DFT results

According to r²SCAN+rVV10, Ag2MnSb2Se6 (C2, No. 5) (C2 configuration, 67% heteroatomic pairs) (remark: doubtful: it includes the strain energy of another functional's geometry) has an energy relative to the C2/m ordering of 3.698 meV per atom.

According to rVV10, Ne (Fm-3m) (at 4 GPa) (remark: doubtful: two programs disagree under rVV10) has a volume per atom of 13.1 Å³/atom.

According to PET-OMat-S (machine-learned potential), C4SiTi2W (P3m1, No. 156) has a single-crystal elastic constant C44 of 47.46 GPa, an isotropic Poisson ratio (VRH) of 0.349, a polycrystalline P-wave velocity of 6.662 km/s, a polycrystalline transverse sound velocity of 3.209 km/s and an elastic-constant Debye temperature TD of 462.3 K.

According to PET-OMat-S (machine-learned potential), Ag3Al3Cu (R3m, No. 160) has a Voigt–Reuss–Hill shear modulus of 30.04 GPa, a polycrystalline Young's modulus (Hill) of 81.34 GPa, a single-crystal elastic constant C11 of 127.9 GPa, a single-crystal elastic constant C12 of 73.90 GPa, a single-crystal elastic constant C13 of 63.92 GPa and a single-crystal elastic constant C33 of 181.7 GPa.

According to DFT-PBEsol, CoMo4Ti (C2/m, No. 12) (lattice parameters set to TiMo4Al values) has a magnetic moment of 0.29 μB per atom.

According to DFT-HSE06, FrRb2TaTe4 (I-42m, No. 121) has an enthalpy of formation of -0.89 eV per atom.

According to OFR2, SbSe3Te (P2_1/m, No. 11) (6 GPa) has an optical reflectivity at a wavelength of 589 nm of 58.62 %, a n(589 nm) of 4.649, an extinction coefficient at 589 nm of 3.610, a n(193 nm) of 1.046 and an extinction coefficient at 193 nm of 1.625.

According to DFT-PBEsol, Ce2O6Ti (P-3m1, No. 164) (remark: doubtful) has an average electron effective mass of 3.95 mₑ.

At the optB88-vdW level, Sc3Y4 (I4/mmm, No. 139) (remark: doubtful: it includes the strain energy of another functional's geometry) shows an enthalpy of formation of 0.06 eV per atom.

According to WC, VHfS4 (I-4) (spins ferromagnetic) has a magnetic moment of 0.16 μB per atom.

At the DFT-PBEsol level, Bi3Mn4 (C2/m, No. 12) shows a near-Fermi-level density of states (DOS, window half-width ≈ 0.4 eV) of 0.793 states/eV per atom, a spin polarization P close to the Fermi level of -0.67 %, a Voigt–Reuss–Hill shear modulus of 37.84 GPa, a polycrystalline Young's modulus (Hill) of 93.16 GPa, a largest atomic spin magnetic moment of 3.506 μ_B and an isotropic Poisson ratio (VRH) of 0.231.

According to DFT-r2SCAN, PbSnV6 (Pm-3, No. 200) has a mass per unit volume of 8.580 g/cm³, a mean nearest-neighbor separation of 2.523 Å, an a-axis lattice constant of 4.963 Å and an average distance from the Pb site to its 12 nearest neighbors of 2.784 Å.